CsRbOsO₄ (I4̄) by hybrid DFT (HSE06) -> energy of formation -1.28 eV per atom
NbPtSi (Pnma) by hybrid DFT (HSE06) (remark: doubtful: it includes the strain energy of another functional's geometry) -> energy of formation -0.96 eV per atom